Simulation summary

nitrogen substituting for oxygen in amorphous InGaZnO$_{4}$ generated with a cooling rate of 270 K/ps, at an O site originally bonded to Ga at 1.87 Å, Ga at 1.92 Å, In at 2.18 Å, Zn at 2.22 Å by HSE06 (remark: a learned potential made the glass; not checked against measurements, and a related check on crystals missed; a single hole may be bound too weakly; one site in one model; may include the glass's own relaxation; includes a lasting rearrangement of the glass) -> (0/+1) defect level below the bottom of the conduction band 0.55 eV, (0/+1) defect level above the top of the valence band 1.76 eV